Simulation summary

formula  case  method  remark  result
C2H2(ads) → 2 CH(ads) on Mo(111)  -  RPBE//rev-vdW-DF2  not checked against measurements  reaction energy (each species adsorbed separately) 0.09 eV
reaction Ru(CF3C(O)CC(CF3)O)(hfac)(CO)2* → Ru(hfac)(CO)2* + CF3C(O)CC(CF3)O* on Ru(0001)  hfac: hexafluoroacetylacetonate  optB88-vdW//rev-vdW-DF2  this method puts whole depositions too far uphill  reaction energy (each species adsorbed separately) -0.56 eV
amorphous Si3N4  reaction Si-N + HF → Si-F + H-N of one molecule with one Si-N bond, lowest found in a search over such bonds  r²SCAN+rVV10  this method missed its lab check on reaction energies; a learned potential made the glass; the attacked bond doesn't fully break  reaction energy (from the free gas and the empty glass, negative if favourable) -2.05 eV
reaction RuCp2* + H* → Ru(Cp)* + CpH* on Al-terminated RuAl(100)  -  rev-vdW-DF2  this method puts whole depositions too far uphill  reaction energy (each species adsorbed separately) -1.95 eV